monoclinic lithium nickel molybdenum oxide LiNi7Mo8O32 (P2) | r²SCAN | formation enthalpy -1.85 eV atom⁻¹
orthorhombic magnesium cadmium sulfide MgCdS2 (Pna21) | r²SCAN | formation enthalpy -1.24 eV atom⁻¹